orthorhombic CdZn3Se3Te in Ima2 by PET-MAD-S 1.6+D3(BJ) (machine-learned potential) -> arithmetic mean of the Voigt and Reuss shear moduli 23.71 GPa, E_VRH 62.23 GPa, highest phonon frequency at q = 0 for the cell used in the calculation 215.0 cm-1, energy per atom referenced to the R3m atomic arrangement 3.633 meV atom⁻¹, ν_H 0.312, longitudinal wave velocity of the polycrystalline aggregate 3.954 km/s